First-principles data

* AlN, N-on-Al antisite defect, net spin 0 μB at charge 0 and 1 μB at charge -1, in a metastable form at charge 0: r²SCAN (remark: a lower electronic state was found; such values missed their lab check) relaxation energy (charge 0, from the geometry of charge -1) 0.96 eV, Huang Rhys factor (charge 0, from the geometry of charge -1) 20, effective phonon energy (charge 0, along the 0/-1 configuration coordinate) 41 meV, relaxation energy (charge -1, from the geometry of charge 0) 0.87 eV, Huang Rhys factor (charge -1, from the geometry of charge 0) 22, effective phonon energy (charge -1, along the 0/-1 configuration coordinate) 33 meV
* fluorinated (111) surface of cubic bixbyite In2O3, 10.1 F atoms/nm², etch step *InF4 + *O + HF(g) + HF(g) → *InF4-F + *O-H + HF(g) (HF splitting its H-F bond over InF4 and O, with a second HF as the proton's relay), 1.78 nm² cell: HSE06-D3(BJ)//r2SCAN+rVV10 (remark: not checked against measurements; a barrierless path may exist; a higher saddle may lie on the way; the saddle covers only a later part of the step; the saddle may be that of another motion; the surface has many forms, and lower ones may exist) transition-state energy (relative to the separated reactants) -1.25 eV
* anatase TiO2, substitutional Pt impurity at the Ti site, in the growth that favours it most, with chemical potentials relative to the elements of 0 eV for Pt and -7.8 eV for Ti: r2SCAN with HSE06 band edges (remark: not checked against measurements) formation energy with Fermi level in mid gap 1.45 eV
* CH3C(C)CH2/Ru(10-11): r2SCAN+rVV10//rev-vdW-DF2 (remark: the same calculation in rev-vdW-DF2 missed its lab check) formation energy (against CH4(g) and H2(g)) 2.45 eV
* Mo(110) surface reaction step N(CH3)2(s) + HCOOH(s) → HN(CH3)2(s) + HCOO(s), with (s) denoting an adsorbed surface species: r2SCAN+rVV10//rev-vdW-DF2 (remark: not checked against measurements) reaction energy (each species adsorbed separately) -0.42 eV
* clean W(110) surface, C atom (in C8H24N4Ta; bonded to 3 H and N; C-N 1.47 Å; one of 6 alike) of reacted Ta(NMe2)5 (split into C8H24N4Ta (on W) and C2H6N (on W)), coverage 0.88 per nm²: r2SCAN ΔSCF on r2SCAN+rVV10 geometries (remark: not checked against measurements; other products may be lower) core-level C 1s binding-energy shift (relative to C bonded to 3 H and N in gaseous Ta(NMe2)5, after adding the adsorbate-free surface's work function) -0.34 eV, initial-state part of the C 1s shift (relative to C bonded to 3 H and N in gaseous Ta(NMe2)5, after adding the adsorbate-free surface's work function) 1.95 eV, final-state (screening) part of the C 1s shift (relative to C bonded to 3 H and N in gaseous Ta(NMe2)5, after adding the adsorbate-free surface's work function) -2.29 eV
* the gas-phase reaction CoCp(CO) + Si(OH)(NH2)3 → CoH(OSi(NH2)3)Cp(CO), second reactant: a molecular model of a silanol on nitride; surface modeled: silicon nitride: ωB97M-V//ωB97X-D3(BJ) (remark: not checked against measurements) reaction enthalpy at 298 K 37.5 kJ/mol, Gibbs energy of reaction at 100 °C and 1 bar 114.2 kJ/mol, Gibbs energy of reaction at 200 °C and 1 bar 135.9 kJ/mol, Gibbs energy of reaction at 300 °C and 1 bar 157.6 kJ/mol, Gibbs energy of reaction at 400 °C and 1 bar 179.3 kJ/mol
* bare Si(100) slab with p(2×2) dimer buckling, C atom (in CH3; bonded to 3 H, and to Si of the surface) of reacted AlMe3 (split into C2H6Al (on Si) and CH3 (on Si)), coverage 0.85 per nm²: PBEsol ΔSCF on r2SCAN+rVV10 geometries (remark: not checked against measurements; other products may be lower) core-level C 1s binding-energy shift (relative to C bonded to 3 H and Al in gaseous AlMe3) -0.64 eV
* clean TiN(100), N atom (bonded to 2 H and N, and to Ti of the surface; one of 2 alike) of intact adsorbed N2H4, coverage 0.86 per nm²: RPBE ΔSCF on r2SCAN+rVV10 geometries (remark: not checked against measurements) core-level N 1s binding-energy shift (relative to N bonded to 2 H and N in gaseous N2H4, after adding the adsorbate-free surface's work function) -1.86 eV
* buckhornite (Pb2BiAuTe2S3), r2SCAN structure, axes a < c < b: r²SCAN (remark: without dispersion, so weakly bound layers or chains may lie too far apart) product ρλ of resistivity and mean free path (constant mean free path, along a) 53.2 ×10⁻¹⁶ Ω m², product ρλ of resistivity and mean free path (constant mean free path, along b) 68.5 ×10⁻¹⁶ Ω m², product ρλ of resistivity and mean free path (constant mean free path, along c) 28600 ×10⁻¹⁶ Ω m², product ρλ of resistivity and mean free path (constant mean free path, from the conductivity's mean over directions) 89.7 ×10⁻¹⁶ Ω m²
* wurtzite ZnO (space group P63mc), Mg on Zn's site next to a vacancy of Zn, charge -1, spin 1/2, about Cs symmetry, nucleus: O with 4 Zn at 1.96 to 1.99 Å, 3.01 Å from the atom with the most spin, mean of 2 alike: HSE principal ¹⁷O hyperfine value (smallest in size) 1.42 MHz, principal ¹⁷O hyperfine value (middle in size) 1.49 MHz, principal ¹⁷O hyperfine value (largest in size) -15.6 MHz, core-polarization part of the isotropic ¹⁷O hyperfine coupling 4.74 MHz
* gas-phase dissociative ionization e⁻ + Ir(thd)(CO) → Ir(thd)⁺ + CO + 2 e⁻, thd: 2,2,6,6-tetramethyl-3,5-heptanedionato: r2SCAN-D4//ωB97X-D3(BJ) (remark: not checked against measurements) thermochemical threshold energy at 0 K 10.11 eV
* amorphous InGaZnO4, In atom (bonded to 6 O; 2.97 Å from the defect) at interstitial H (charge -1; as a hydroxyl; nearest metals Zn at 2.5 Å, Ga at 2.6 Å, Ga at 2.6 Å, Zn at 2.7 Å and In at 3.0 Å): LAK on r2SCAN geometries (remark: such values missed their lab check, which had only other elements; a learned potential made the glass; it may ionize in a larger cell; metals trap two of the electrons, and in HSE06 such forms are almost never as stable as charge +1; includes a lasting rearrangement of the glass) quadrupole coupling C_Q of ¹¹⁵In 184 MHz
* H-precovered GaN(0001), reaction GaH(g) + H* → GaH2* (insertion in a surface bond) at a surface Ga atom, H on three top atoms in four, 1.05 nm² cell: ωB97M-V//r2SCAN+rVV10 (remark: not checked against measurements) adsorption energy before reaction (negative if bound) -2.32 eV, reaction energy (from the separated reactants to the product) -2.16 eV
* polar orthorhombic (Pca21) ZrO2 with In on 6.25% of the cation sites and compensating vacancies on 1.56% of the O sites, stress-free, one quasi-random Zr30In2O63 cell, single domain, axis 1 the long one and 3 along the polarization as counted from fluorite: GGA-PBEsol (remark: not checked against measurements) piezoelectric constant e33 -1.29 C/m², piezoelectric constant e31 -1.36 C/m², piezoelectric constant e32 -1.51 C/m², piezoelectric constant e15 -0.15 C/m², piezoelectric constant e24 0.74 C/m²
* tetragonal (P42/nmc) Hf0.5Zr0.5O2 with Y on 18.8% of the cation sites and compensating vacancies on 4.69% of the O sites, stress-free, one quasi-random Hf13Zr13Y6O61 cell: LDA (remark: the tetragonal cell is distorted, and is tetragonal only on average; nearer to cubic than to tetragonal) shortest edge of the pseudocubic cell 5.072 Å, middle edge of the pseudocubic cell 5.080 Å, longest edge of the pseudocubic cell 5.080 Å
* C at the Ru(0001)/TiN(111) coincidence interface with N-terminated TiN, one solute atom per 1.01 nm², matched at 16:13 surface cells, rotated by 13.9°, TiN strained by 0.3% and 0.3%: GGA-PBEsol (remark: the same calculation in r2SCAN missed its lab check; an idealized interface, with no sites tried inside the TiN) Rice-Wang change in the work of separation per solute atom (negative if embrittling) (solute on the TiN fracture surface) -1.34 eV
* adsorbed Si2Cl6 on the silicon-terminated (210) surface of TiSi (indexed with b < c < a): optB88-vdW//rev-vdW-DF2 (remark: the same calculation in rev-vdW-DF2 missed its lab check) adsorption energy (negative if bound) -1.11 eV, formation energy (against HCl(g), SiH4(g) and H2(g)) -6.02 eV
* amorphous indium gallium zinc oxide with an atomic ratio of In:Ga:Zn = 4:1:1, O atom (of a hydroxyl; neighbours In at 2.12 Å (which has 6 O), In at 2.20 Å (6 O), In at 2.38 Å (6 O); H at 0.984 Å; 0.98 Å from the defect) at interstitial H (charge +1; as a hydroxyl; nearest metals In at 2.7 Å, In at 2.7 Å, In at 2.8 Å, In at 3.0 Å and In at 3.1 Å), 1 eV broadening, energy scale calibrated to ZnO's measured peak: r2SCAN with half a core hole (remark: not checked against measurements; a learned potential made the glass; the structure isn't a minimum in HSE06; includes a lasting rearrangement of the glass) peak cross-section of the O K-edge absorption (1st of 3 peaks) 0.75 Mb, peak cross-section of the O K-edge absorption (2nd of 3 peaks) 1.19 Mb, peak cross-section of the O K-edge absorption (3rd of 3 peaks) 0.52 Mb
* formation of [AuBr4]⁻ from [AuBr3(H2O)] and Br⁻ in water with release of H2O: PBE0-D3(BJ)/SMD//B3LYP-D4 with no outer waters (remark: the same calculation in ωB97M-V/SMD missed its lab check; the method's mean absolute error on like measurements is 8.8 log units) log10 of the binding constant at 25 °C 16.7
* amorphous HfO2 between TiN(001) electrodes with 5.2 more O per nm², Hf atom (bonded to 6 O at 2.03 to 2.38 Å and 1 Cl at 2.64 Å; bonded to the added Cl; 3.5 Å into the amorphous HfO2 from the electrode's outer plane) at interstitial Cl (2.3 Å into the amorphous HfO2 from the electrode's outer plane) in a stack: LAK ΔSCF on r2SCAN geometries (remark: atoms' shifts narrowly missed their lab check; one small model of the interface; the stack has a lower, rebuilt form; includes a wider rearrangement of the stack; the oxide's binding energies are probably too high) difference of the Hf 4f binding energy from that of gaseous HfF4 (the solid's counted from the Fermi level, and the gas's from the vacuum level) -8.38 eV
* bare Cu(100), ordered monolayer of the phosphonic acid C4H11O3P (R-PO(OH)2 → RPO3* + H2, R = butyl), 3.94 molecules per nm², 1 per cell: BEEF-vdW on rev-vdW-DF2 geometries (remark: this kind of calculation missed its lab check; such changes were mostly too negative) change in work function on coating 0.16 eV
* gas-phase negative ion formation via e⁻ + OsOCl → OsCl + O⁻: B2GP-PLYP-D3(BJ)//ωB97X-D3(BJ) (remark: not checked against measurements) thermochemical threshold energy at 0 K 4.88 eV
* NH3 on (111)-oriented iridium with a preadsorbed MeCp density of 1.9 × 10¹⁴ cm⁻², 1.61 nm² cell: rev-vdW-DF2 net Bader charge on the adsorbate 0.18 e, work function change on adsorption -0.35 eV, highest harmonic wavenumber of the adsorbate 3432 cm-1